PdTi2Si2 in P4/mbm | optB88-vdW | density of states within about 0.2 eV of the Fermi level 0.552 states/eV per atom
MoTa4 in R-3m, (0001) facet, 4.7 Å thick | HSE06 | density of states within about 0.2 eV of the Fermi level 0.738 states/eV per atom
RhPt2Ga2 in P-3m1, (0001) surface, 10.4 Å film | mTASK (remark: doubtful) | density of states within about 0.2 eV of the Fermi level 0.370 states/eV per atom
Hf2TiNbN4 in R3m, (11-20) surface, 6.2 Å film | HSE06 | density of states within about 0.2 eV of the Fermi level 0.268 states/eV per atom
PdNi, (11-20) film, about 8 Å thick | PBEsol | density of states within about 0.2 eV of the Fermi level 1.663 states/eV per atom | spin polarisation near the Fermi level -67.73 % | largest spin moment on one atom 0.889 μB
RuHf2Si2 in C2/m, (010) facet, 6.0 Å thick | PBEsol | density of states within about 0.2 eV of the Fermi level 0.977 states/eV per atom
Al3CuNi2Y3, (10-10) slab, ≈12-Å-thick layer with the outermost Y substituted by Sc, indices in the ordered crystal's lattice basis | r2SCAN | density of states within about 0.2 eV of the Fermi level 0.752 states/eV per atom
Al3CuNi2 in P4/mmm, (110) facet, 4.1 Å thick | HSE03 (remark: doubtful) | density of states within about 0.2 eV of the Fermi level 0.406 states/eV per atom
BiMnO4 in Cmmm, (010) facet, 13.5 Å thick | r2SCAN | density of states within about 0.2 eV of the Fermi level 0.159 states/eV per atom | spin polarisation near the Fermi level 94.08 % | largest spin moment on one atom 3.130 μB
SnCu3, (001) slab, ~10 Å thick, outermost Sn replaced by Ti | r2SCAN | density of states within about 0.2 eV of the Fermi level 0.670 states/eV per atom
AuZr8 in I4/mmm, (100) facet, 19.1 Å thick | PBEsol | density of states within about 0.2 eV of the Fermi level 1.310 states/eV per atom
Sc3S2 in R-3m | r²SCAN-L | density of states within about 0.2 eV of the Fermi level 0.909 states/eV per atom
Ni8Co3Fe in P-31m, (10-10) facet, 3.7 Å thick | GAM | density of states within about 0.2 eV of the Fermi level 1.619 states/eV per atom | spin polarisation near the Fermi level -80.93 % | largest spin moment on one atom 2.995 μB
W3V2Ta in P4/mmm, (110) facet, 8.8 Å thick | r2SCAN | density of states within about 0.2 eV of the Fermi level 0.851 states/eV per atom
Cu2PS4 in I-42m | r²SCAN+D3(BJ) | density of states within about 0.2 eV of the Fermi level 0.889 states/eV per atom
Ga2Nb2Ti in P4/mbm, (100) facet, 13.6 Å thick | HSE06 | density of states within about 0.2 eV of the Fermi level 0.632 states/eV per atom
AlRh2Ti in I4/mmm, (100) facet, 4.1 Å thick | HSE06 | density of states within about 0.2 eV of the Fermi level 0.575 states/eV per atom
PdRhScMg in F-43m, (110) facet, 6.7 Å thick | PBEsol | density of states within about 0.2 eV of the Fermi level 0.494 states/eV per atom
Ti5Se4 in I4/m, (101) facet, 12.9 Å thick | r2SCAN | density of states within about 0.2 eV of the Fermi level 0.853 states/eV per atom
L12 Ir3U, (111) facet, 11.6 Å thick | r²SCAN+SOC | density of states within about 0.2 eV of the Fermi level 1.039 states/eV per atom
TaSi2C3 in Cmc21, (110) facet, 14.7 Å thick | r²SCAN+SOC | density of states within about 0.2 eV of the Fermi level 0.299 states/eV per atom
In4Rh5Zr in P4/mmm, (110) facet, 4.6 Å thick | PBEsol | density of states within about 0.2 eV of the Fermi level 0.660 states/eV per atom
ScPdNiGa in F-43m, (110) surface, 6.5 Å film | HSE06 | density of states within about 0.2 eV of the Fermi level 0.466 states/eV per atom
Al5Co4Ir in P4/mmm | PBEsol | density of states within about 0.2 eV of the Fermi level 0.439 states/eV per atom